First-principles data

HSE06 on r2SCAN geometries predicts that an O atom (bonded to 2 In, 1 Ga and 1 Zn; 3.52 Å from the defect) at interstitial H (charge +1; as a hydroxyl; nearest metals Ga at 2.4 Å, Zn at 2.4 Å, In at 3.1 Å, Ga at 3.3 Å and Ga at 3.3 Å) in underdense amorphous InGaZnO₄ of density 5.24 g/cm³ (remark: such values missed their lab check; a learned potential made the glass) has an oxygen-17 quadrupolar coupling C_Q of 2.98 MHz.